DFT results

With r²SCAN+rVV10, we obtain for tricarbonyl(trimethylenemethane)ruthenium adsorbed on a full inhibitor layer of ethanol (bound by EtOH → C2H5O* + ½ H2; 6.7 per nm²), less one molecule per cell, on clean TiN(100) surface (1.78 nm² of surface per supercell) a shortest distance from the molecule's C to an inhibitor's H of 2.79 Å, a height of the precursor's Ru above the undisturbed layer's top heavy atom of 2.4 Å and a net Bader charge of the adsorbed molecule of -0.01 e. Calculations on bis(cyclopentadienyl)dimethylhafnium adsorbed on a full inhibitor layer of trimethoxy(propyl)silane (bound by Si(nPr)(OMe)3 → SiC5H13O2* + CH2O* + ½ H2; 2.0 per nm²) on clean W(110) surface (1.48 nm² of surface per supercell) with r²SCAN+rVV10 yield a shortest distance from the molecule's C to an inhibitor's H of 2.62 Å, a height of the precursor's Hf above the undisturbed layer's top heavy atom of 0.8 Å and a net Bader charge of the adsorbed molecule of 0.01 e.